Simulation summary

At the DFT-r2SCAN level, thin TaN layer, melted and quenched, on top of an hcp-Ru(10-10) surface (overlayer of 43 atoms/nm², averaged over 2 samples, substrate cut with a first interlayer spacing of 0.78 Å, surface cell area 92 Å²) (remark: a learned potential made the layer) shows a d(Ru–N), mean over bonds between added atoms and substrate of 2.27 Å and a d(Ru–Ta), mean over bonds between added atoms and substrate of 2.88 Å.

According to DFT-r2SCAN, hcp Ru(11-20) with 7.5 × 10¹⁴ N atoms/cm², randomly deposited and annealed (mean value from 2 model surfaces, 80 Å² per periodic surface cell) has a d(Ru–N), mean over bonds between added atoms and substrate of 2.00 Å.